Calculated properties

Task: estimate the one-shot HSE06 on r²SCAN+rVV10 orbitals and geometries result for a free-standing Hf0.5Zr0.5O2 slab (parent phase: polar orthorhombic Pca21, orientation: (010), cation layers: 6) (c as the polar axis, Hf layers alternating with Zr layers, each surface carrying 1 adsorbed HCl per 27 Å²) (remark: not checked against measurements; sensitive to the arrangement of H; the k-mesh can miss a band edge).
Answer: ionisation energy (mean of both faces) 8.48 eV, electron affinity (mean of both faces) 3.35 eV and computed band gap (counting any surface states) 5.13 eV

Task: estimate the one-shot HSE06 on r²SCAN+rVV10 orbitals and geometries result for a free-standing ZrO2 slab (parent phase: polar orthorhombic Pca21, orientation: (111), cation layers: 3) (P ∥ c, 4 × (O → 2 F) per face, 46 Å² cell) (remark: this method missed its lab check; it may have no barrier to the lower form; only metastable; the k-mesh can miss a band edge).
Answer: ionisation energy (from the bulk band edge, polarization's positive face) 10.02 eV and ionisation energy (from the bulk band edge, polarization's negative face) 10.53 eV

Task: estimate the one-shot HSE06 on r²SCAN+rVV10 orbitals and geometries result for a free-standing ZrO2 slab (parent phase: polar orthorhombic Pca21, orientation: (100), cation layers: 6) (polar c direction, nothing adsorbed, each 51 Å² 1×2 cell with 1 O vacancy and 2 Gd in place of Zr, Gd in the top cation plane) (remark: not checked against measurements; the doped film is only metastable; the k-mesh can miss a band edge; 4f levels left out).
Answer: ionisation energy (face near the dopants) 7.57 eV, ionisation energy (far face) 8.34 eV, electron affinity (face near the dopants) 2.35 eV, electron affinity (far face) 3.11 eV and computed band gap (counting any surface states) 5.23 eV

Task: estimate the HSE06 on r²SCAN+rVV10 geometries result for a freestanding HfO2 membrane with (010) faces and 7 cation layers, derived from the monoclinic P21/c polymorph (uncovered surfaces) (remark: this method missed its lab check; the k-mesh can miss a band edge).
Answer: ionisation energy (from the bulk band edge, mean of both faces) 9.02 eV

Task: estimate the one-shot HSE06 on r²SCAN+rVV10 orbitals and geometries result for a free-standing wurtzite (P6_3mc) ZnO(10-10) slab with 6 cation layers (uncovered surfaces) (remark: not checked against measurements; the k-mesh can miss a band edge).
Answer: ionisation energy (mean of both faces) 7.00 eV, electron affinity (mean of both faces) 4.54 eV and computed band gap (counting any surface states) 2.45 eV

Task: estimate the one-shot HSE06 on r²SCAN+rVV10 orbitals and geometries result for an unsupported 6-cation-layer slab model of the rutile (P42/mnm) GeO2 (101) surface ((2×1) surface cell of 46 Å², 2 H2O adsorbed per side) (remark: not checked against measurements; sensitive to the arrangement of H; the k-mesh can miss a band edge).
Answer: ionisation energy (mean of both faces) 8.19 eV, electron affinity (mean of both faces) 4.56 eV and computed band gap (counting any surface states) 3.63 eV

Q: What does r²SCAN+rVV10 give for a freestanding (001)-oriented brookite (Pbca) TiO2 film 6 cation layers thick (indexed in a 9.2 × 5.4 × 5.1 Å basis, double-sided HF adsorption, 5 per side per 50 Å² cell) (remark: the same calculation in HSE06 missed its lab check; some molecules are loosely bound and turn easily; sensitive to the arrangement of H; the k-mesh can miss a band edge)?
A: The ionisation energy (from the bulk band edge, mean of both faces) is 7.70 eV.

Task: estimate the one-shot HSE06 on r²SCAN+rVV10 orbitals and geometries result for a free-standing (0001) film of 9 cation layers cut from layered hexagonal (P63/mmc) AlN (Miller indices referred to a 3.3 × 3.3 × 4.1 Å cell, clean surface) (remark: this method missed its lab check; the k-mesh can miss a band edge).
Answer: ionisation energy (from the bulk band edge, mean of both faces) 5.60 eV